Calculated properties

Task: estimate the PET-OMat-S (machine-learned potential) result for Mo6Ta9V (Cm, #8) (distant pair).
Answer: defect–defect interaction energy (negative if attractive) -0.073 eV

Task: estimate the PET-OMAD-S (machine-learned potential) result for Ga2InTe4 (I-42m, #121) (remark: doubtful: it relaxed to a cell whose proportions differ from the given one's by over 8%).
Answer: wavenumber of the lowest-lying optical phonon at the Brillouin zone centre (negative if imaginary) 37.73 cm-1

Q: What does PBEsol give for ordered Cs0.5K1.5TeCl4I2 (P-4m2, #115)?
A: The effective mass of electrons is 0.39 m₀.

Q: What does PBEsol give for Au4Cu2Zn3 (C2/m, #12)?
A: The wavenumber of the lowest-lying optical phonon at the Brillouin zone centre (negative if imaginary) is 50.47 cm-1.

Q: What does r²SCAN+rVV10 give for the Cd2Cs2Po2S (010) surface (C2/m, #12) (slab thickness = 9.4 Å)?
A: The E_vac − E_CBM is 2.9 eV.

Task: estimate the optB88-vdW result for anti-CdI2-type CTa2.
Answer: D(E) averaged from about 0.4 eV below to about 0.4 eV above EF 0.266 states/eV per atom

Task: estimate the HSE06 result for the (001) surface of VGa2Al8 (P-1) (6.9 Å film) (remark: doubtful: it includes the strain energy of another functional's geometry).
Answer: specific surface energy 1.0 J/m2

Task: estimate the HSE06 result for the Ge_Si defect in SiW (P4/nmm, #129) (1/16 substitution).
Answer: D(E) averaged from about 0.4 eV below to about 0.4 eV above EF 0.215 states/eV per atom

Task: estimate the rev-vdW-DF2 result for NbSe5Te3W3 (P1, #1).
Answer: D(E) averaged from about 0.4 eV below to about 0.4 eV above EF 0.452 states/eV per atom

Task: estimate the r2SCAN result for the O6SrTa2 (10-11) surface (P-31m, #162) (slab thickness = 10.4 Å).
Answer: E_vac − E_CBM 2.6 eV

Q: What does r2SCAN give for the (010) surface of B3PAsSb (Cm) (3.4 Å film)?
A: The E_vac − E_CBM is 4.2 eV.

Q: What does r2SCAN give for the B_i[0] defect in Pd2SbY (P63/mmc, #194) (supercell of 32 atoms)?
A: The largest host-atom relaxation distance is 0.865 Å.